{"compound": "Al3Sc", "space_group": "Pm-3m, #221", "system": "Ge randomly substituted for Al, Al-site fraction 16%, overall site fraction 12.0/100", "method": "DFT (PBEsol)", "shortest distance from Ge to the nearest Ge [Å]": 2.83, "shortest distance from Ge to the nearest Sc [Å]": 2.72, "shortest distance from Ge to the nearest Al [Å]": 2.78, "shortest distance from Sc to the nearest Sc [Å]": 3.79, "shortest distance from Sc to the nearest Al [Å]": 2.82, "shortest distance from Al to the nearest Al [Å]": 2.80}